{"formula": "indium arsenate", "sg": "C2221", "xc": "mTASK", "computed band gap [eV]": 4.59}
{"formula": "NbCoNiAl", "sg": "F-43m", "case": "under an applied pressure of 1.5 GPa", "xc": "PBEsol+DMFT", "computed band gap [eV]": 0.00}
{"formula": "Mn3Ge", "sg": "I4/mmm", "case": "(100) biaxial strain, ε = +0.5%", "xc": "PBEsol", "remark": "not the ground state", "computed band gap [eV]": 0.00, "expt.": "unstrained Mn3Ge (phase not stated): band gap = 0 eV (a metal, no gap)"}
{"formula": "rutile WO2", "sg": "P42/mnm", "case": "+1% biaxial strain in the (100) plane, other dimensions held", "xc": "PBEsol", "computed band gap [eV]": 0.00}
{"formula": "alpha-tungsten trioxide", "sg": "P4/nmm", "case": "(100) biaxial strain, ε = -1.2%", "xc": "HSE06", "computed band gap [eV]": 1.76, "expt.": "unstrained WO3 (phase not stated): band gap = 2.7 eV (indirect, approximate)"}
{"formula": "Rb2LiBi", "sg": "Cmcm", "case": "-1% biaxial strain in the (001) plane", "xc": "HSE06", "computed band gap [eV]": 0.83}
{"formula": "PbMg4S3Se2", "sg": "C2/m", "xc": "LDA", "computed band gap [eV]": 1.59}
{"formula": "Ca2Ni4B4ON", "sg": "Cmmm", "xc": "HSE06", "computed band gap [eV]": 0.00}